AM05 run on ZrTa2Fe3 (P4/mmm), +1.2% biaxial strain in the (001) plane finished: density of electronic states g(E) within roughly 0.2 eV on either side of the Fermi level = 0.808 states/eV per atom, spin polarization near the Fermi level = 62.17 %, max. atomic spin moment ms = 0.820 μB, energy relative to the unstrained structure = 3.722 meV per atom, average of the two in-plane principal stresses (tension taken as positive) = 3.442 GPa
r2SCAN meta-GGA run on Rh8Ge (I4/mmm), +3% biaxial strain in the (110) plane finished: density of electronic states g(E) within roughly 0.2 eV on either side of the Fermi level = 1.351 states/eV per atom, average of the two in-plane principal stresses (tension taken as positive) = 5.672 GPa